With hybrid DFT (HSE06), we obtain for TaV5 (P-3m1) a DOS within ~0.2 eV of EF of 1.193 states/eV per atom.
With SCAN, we obtain for TaRhIr2 (P4/mmm) (on the lattice of TaRhNi2) a DOS within ~0.2 eV of EF of 0.304 states/eV per atom and a mean magnitude of the group velocity on the Fermi surface of 7.327 10⁵ m/s.
With WC, we obtain for Zr₂MoCu (P4/mmm, No. 123) a DOS within ~0.2 eV of EF of 0.910 states/eV per atom and a mean magnitude of the group velocity on the Fermi surface of 3.587 10⁵ m/s.
With optB88-vdW, we obtain for La₂Rh (R-3m, No. 166) (-2.4% biaxial strain in the (0001) plane, other dimensions held) a DOS within ~0.2 eV of EF of 1.070 states/eV per atom, a mean magnitude of the group velocity on the Fermi surface of 3.630 10⁵ m/s, a strain energy per atom of 11.14 meV/atom and an average in-plane normal stress (+ tensile, − compressive) of -2.440 GPa.
Calculations on Hf2VMo2 (R-3m) with DFT (PBEsol) yield a DOS within ~0.2 eV of EF of 1.100 states/eV per atom, a shear modulus (VRH average) of 50.81 GPa, a modulus of elasticity (Hill average) of 138.0 GPa, a C11 of 218.9 GPa, a C12 of 127.3 GPa and a C13 of 125.7 GPa.
Calculations on Na₂MoBr₆ (R-3, No. 148) with rVV10 yield a DOS within ~0.2 eV of EF of 0.604 states/eV per atom, a spin polarisation in the vicinity of the Fermi level of 100 %, a shear modulus (VRH average) of 8.58 GPa, a modulus of elasticity (Hill average) of 22.24 GPa, a C11 of 33.02 GPa and a C12 of 14.46 GPa.
With DFT (r2SCAN), we obtain for Cu₄Si (Im-3m, No. 229) a DOS within ~0.2 eV of EF of 0.237 states/eV per atom.
With DFT (LDA), we obtain for TiNiPd2 (P4/mmm) a DOS within ~0.2 eV of EF of 0.488 states/eV per atom and a mean magnitude of the group velocity on the Fermi surface of 2.150 10⁵ m/s.
With vdW-DF-cx, we obtain for InSbTe3 (R3m) (+4.5% shear strain between [1-100] and [0001]) a DOS within ~0.2 eV of EF of 0.096 states/eV per atom.
Calculations on ScPd₄AlGa₂ (P4/mmm, No. 123) with r²SCAN+D3(BJ)-ATM yield a DOS within ~0.2 eV of EF of 0.404 states/eV per atom.
Calculations on distrontium cuprate (Immm, No. 71) (+2% biaxial strain in the (010) plane) with DFT (LDA) yield a DOS within ~0.2 eV of EF of 0.120 states/eV per atom, a strain energy per atom of 7.673 meV/atom and an average in-plane normal stress (+ tensile, − compressive) of 4.209 GPa.
With r²SCAN+SOC, we obtain for BaPt2Zn2 (I4/mmm) a DOS within ~0.2 eV of EF of 0.367 states/eV per atom.
With DFT (LDA), we obtain for Mn₂CoSi (F-43m, No. 216) (on the lattice of Mn2RuSi) (remark: doubtful: a control may not isolate what it is meant to, or may not be quite as described) a DOS within ~0.2 eV of EF of 0.850 states/eV per atom, a mean magnitude of the group velocity on the Fermi surface of 1.256 10⁵ m/s, a spin polarisation in the vicinity of the Fermi level of 93.36 % and a largest on-site spin moment of 2.651 Bohr magnetons.
With LDA (VWN), we obtain for cobalt monosilicide (Pnma, No. 62) a DOS within ~0.2 eV of EF of 0.580 states/eV per atom.
With DFT (LDA), we obtain for Cu₂SnTe₃ (Imm2, No. 44) a DOS within ~0.2 eV of EF of 0.141 states/eV per atom.
Calculations on rutile-type tantalum dioxide with hybrid DFT (HSE06) yield a DOS within ~0.2 eV of EF of 0.274 states/eV per atom.
With r²SCAN+SOC, we obtain for SnGeSi (P-3m1, No. 164) a DOS within ~0.2 eV of EF of 0.022 states/eV per atom.
With DFT (PBEsol), we obtain for NiAs-type SnCu (+2% biaxial strain in the (0001) plane) a DOS within ~0.2 eV of EF of 0.332 states/eV per atom, a mean magnitude of the group velocity on the Fermi surface of 11.71 10⁵ m/s and an average in-plane normal stress (+ tensile, − compressive) of 3.359 GPa.
With HSE12s, we obtain for Mo₂SnN (R3m, No. 160) a DOS within ~0.2 eV of EF of 0.619 states/eV per atom and a mean magnitude of the group velocity on the Fermi surface of 3.576 10⁵ m/s.
Calculations on Cd₃HgO₄ (Pm-3m, No. 221) with DFT (r2SCAN) yield a DOS within ~0.2 eV of EF of 0.105 states/eV per atom.
With r²SCAN+D3(BJ)-ATM, we obtain for VTi2Se6 (R-3) (on the lattice of SnTi2Se6) a DOS within ~0.2 eV of EF of 0.377 states/eV per atom, a spin polarisation in the vicinity of the Fermi level of 62.60 % and a largest on-site spin moment of 1.519 Bohr magnetons.
Calculations on TaMo (Cmme, No. 67) with MS-PBEl yield a DOS within ~0.2 eV of EF of 0.666 states/eV per atom and a mean magnitude of the group velocity on the Fermi surface of 6.075 10⁵ m/s.
Calculations on Mo₃Ru (P4/mmm, No. 123) (on the lattice of Ta3Ru) with LDA+SOC yield a DOS within ~0.2 eV of EF of 1.312 states/eV per atom and a mean magnitude of the group velocity on the Fermi surface of 2.984 10⁵ m/s.
With DFT (PBEsol), we obtain for Mg2AuAg (Fm-3m) a DOS within ~0.2 eV of EF of 0.268 states/eV per atom, a mean magnitude of the group velocity on the Fermi surface of 12.78 10⁵ m/s, a shear modulus (VRH average) of 32.94 GPa, a modulus of elasticity (Hill average) of 87.43 GPa, a C11 of 102.2 GPa and a C12 of 75.50 GPa.
Calculations on Pt₃Sn (P6₃/mmc, No. 194) with hybrid DFT (HSE06) yield a DOS within ~0.2 eV of EF of 0.273 states/eV per atom.
With TM, we obtain for La₂Ni₄ZnGe₃ (P-4m2, No. 115) (on the lattice of La2Rh4ZnGe3) a DOS within ~0.2 eV of EF of 0.759 states/eV per atom.
With r²SCAN+rVV10, we obtain for MgZr₄InC₂ (P-6m2, No. 187) a DOS within ~0.2 eV of EF of 0.542 states/eV per atom.
With DFT (r2SCAN), we obtain for MnGaSi (I4/mmm, No. 139) (+1% biaxial strain in the (001) plane) a DOS within ~0.2 eV of EF of 0.412 states/eV per atom, a strain energy per atom of 2.529 meV/atom and an average in-plane normal stress (+ tensile, − compressive) of 3.107 GPa.
With WC, we obtain for NaRhF₆ (R-3, No. 148) a DOS within ~0.2 eV of EF of 0.881 states/eV per atom, a spin polarisation in the vicinity of the Fermi level of -99.99 % and a largest on-site spin moment of 1.120 Bohr magnetons.
Calculations on LaHf₂Ga₂ (I4/mmm, No. 139) with MS-PBEl yield a DOS within ~0.2 eV of EF of 1.115 states/eV per atom.
With hybrid DFT (HSE06), we obtain for Ba₅Mg (P-62m, No. 189) a DOS within ~0.2 eV of EF of 0.983 states/eV per atom.
With HSE03+SOC, we obtain for BaAu2Sn2 (P21/m) (remark: doubtful) a DOS within ~0.2 eV of EF of 0.437 states/eV per atom.